Computed values

| Crystal | Case | Functional | Remark | Result |
|---|---|---|---|---|
| amorphous In-Zn-O with In:Zn = 2:1 | O atom (bonded to 2 In and 2 Zn; 3.31 Å from the defect) at interstitial H (charge -1; as a hydroxyl; nearest metals Zn at 2.4 Å, In at 2.5 Å, Zn at 2.6 Å, In at 2.8 Å and In at 3.1 Å) | r2SCAN | such values missed their lab check; a learned potential made the glass; metals trap two of the electrons, and in HSE06 such forms are almost never as stable as charge +1; includes a lasting rearrangement of the glass | nuclear quadrupole coupling constant C_Q of ¹⁷O 2.29 MHz; η (EFG) 0.54 |
| amorphous In-Ga-Zn-O (In:Ga:Zn = 3:2:1) | O atom (bonded to 2 In and 1 Ga; 3.41 Å from the defect) at an O vacancy holding one H (charge -1; as H on metal; the missing O was bonded to 1 In, 2 Ga and 1 Zn; nearest metals Ga at 1.8 Å, Ga at 2.2 Å, In at 2.5 Å, Ga at 3.0 Å and Zn at 3.2 Å) | r2SCAN | such values missed their lab check; a learned potential made the glass; it may ionize in a larger cell; metals trap two of the electrons, and in HSE06 such forms are almost never as stable as charge +1; includes a lasting rearrangement of the glass | nuclear quadrupole coupling constant C_Q of ¹⁷O 5.24 MHz; η (EFG) 0.54 |
| amorphous Ga-Zn-O with Ga:Zn = 2:1 | O atom (bonded to 1 Ga and 2 Zn; 3.23 Å from the defect) at an O vacancy holding one H (charge +1; as H on metal; the missing O was bonded to 3 Ga; nearest metals Ga at 1.8 Å, Ga at 1.9 Å, Ga at 2.9 Å, Ga at 3.5 Å and Zn at 3.5 Å) | r2SCAN | such values missed their lab check; a learned potential made the glass | nuclear quadrupole coupling constant C_Q of ¹⁷O 5.15 MHz; η (EFG) 0.64 |
| amorphous In-Ga-O with In:Ga = 2:1 | O atom (neighbours Ga at 1.86 Å (which has 4 O), In at 2.25 Å (5 O), In at 2.35 Å (6 O), In at 2.41 Å (6 O); 2.4 Å from the defect) at an O vacancy (charge 0; the missing O was bonded to 1 In and 2 Ga; nearest metals Ga at 1.7 Å, Ga at 2.0 Å, In at 2.4 Å, In at 2.9 Å and Ga at 3.7 Å) | HSE06 on r2SCAN geometries | such values missed their lab check; a learned potential made the glass; it may ionize in a larger cell; the sign means little, as η is near 1 | nuclear quadrupole coupling constant C_Q of ¹⁷O 3.58 MHz; η (EFG) 1 |
| amorphous In-Ga-Zn-O (In:Ga:Zn = 2:3:1) | O atom (bonded to 1 In and 2 Ga at 1.85 to 2.22 Å), defect-free, melt-quenched sample 6 | r2SCAN with semicore states | such values missed their lab check; a learned potential made the glass | nuclear quadrupole coupling constant C_Q of ¹⁷O -4.86 MHz |
| amorphous In-Ga-Zn oxide (In:Ga:Zn = 5:1:3) | O atom (bonded to 4 In; 3.61 Å from the defect) at an O vacancy holding one H (charge -1; as H on metal; the missing O was bonded to 2 In and 2 Zn; nearest metals In at 1.7 Å, In at 2.0 Å, Zn at 2.3 Å, Zn at 2.9 Å and Ga at 3.6 Å) | HSE06 on r2SCAN geometries | such values missed their lab check; a learned potential made the glass; it may ionize in a larger cell; metals trap two of the electrons, and in HSE06 such forms are almost never as stable as charge +1; the sign means little, as η is near 1 | nuclear quadrupole coupling constant C_Q of ¹⁷O 2.36 MHz |
| amorphous In-Ga-O with In:Ga = 1:5 | O atom (bonded to 3 Ga; 3.09 Å from the defect) at an O vacancy (charge 0; the missing O was bonded to 3 Ga; nearest metals Ga at 1.5 Å, Ga at 1.7 Å, Ga at 1.9 Å, Ga at 3.6 Å and Ga at 3.6 Å) | HSE06 on r2SCAN geometries | such values missed their lab check; a learned potential made the glass | nuclear quadrupole coupling constant C_Q of ¹⁷O 6.49 MHz |
| amorphous In-Zn-O with In:Zn = 1:3 | O atom (bonded to 1 In and 3 Zn; 2.55 Å from the defect) at an O vacancy with one H 3.5 Å away (charge -1; as H on metal; the missing O was bonded to 1 In and 3 Zn; the metals nearest to the vacant site are Zn at 1.5 Å, Zn at 2.0 Å, Zn at 2.1 Å, In at 2.1 Å and In at 3.5 Å) | LAK on r2SCAN geometries | such values missed their lab check; a learned potential made the glass; it may ionize in a larger cell; metals trap two of the electrons, and in HSE06 such forms are almost never as stable as charge +1 | nuclear quadrupole coupling constant C_Q of ¹⁷O 2.95 MHz |
| amorphous Ga-Zn-O with Ga:Zn = 5:1 | O atom (bonded to 1 Ga and 2 Zn at 1.80 to 1.95 Å), defect-free, melt-quenched sample 5 | LAK on r2SCAN geometries | such values missed their lab check; a learned potential made the glass | nuclear quadrupole coupling constant C_Q of ¹⁷O 4.88 MHz |
| amorphous In-Ga oxide (In:Ga = 1:2) | O atom (bonded to 3 Ga; 3.01 Å from the defect) at an O vacancy holding two H (charge +2; as one H on metal and a hydroxyl; the missing O was bonded to 1 In and 2 Ga; nearest metals Ga at 1.9 Å, In at 2.2 Å, Ga at 2.5 Å, Ga at 2.8 Å and Ga at 3.6 Å) | HSE06 on r2SCAN geometries | such values missed their lab check; a learned potential made the glass | nuclear quadrupole coupling constant C_Q of ¹⁷O 6.04 MHz |
| amorphous In-Ga-Zn-O (In:Ga:Zn = 10:1:1) | O atom (bonded to 4 In; 2.72 Å from the defect) at interstitial H (charge -1; as a hydroxyl; nearest metals Zn at 2.5 Å, In at 2.6 Å, In at 2.8 Å, In at 2.9 Å and In at 3.3 Å) | r2SCAN | such values missed their lab check; a learned potential made the glass; it may ionize in a larger cell; metals trap two of the electrons, and in HSE06 such forms are almost never as stable as charge +1; the sign means little, as η is near 1 | nuclear quadrupole coupling constant C_Q of ¹⁷O -3.22 MHz; η (EFG) 0.91 |
| amorphous In-Zn-O with In:Zn = 1:5 | O atom (bonded to 4 Zn; 3.76 Å from the defect) at interstitial H (charge +1; as a hydroxyl; nearest metals Zn at 2.2 Å, Zn at 2.4 Å, Zn at 2.4 Å, Zn at 2.7 Å and In at 2.7 Å) | LAK on r2SCAN geometries | such values missed their lab check; a learned potential made the glass; includes a lasting rearrangement of the glass | nuclear quadrupole coupling constant C_Q of ¹⁷O 1.82 MHz |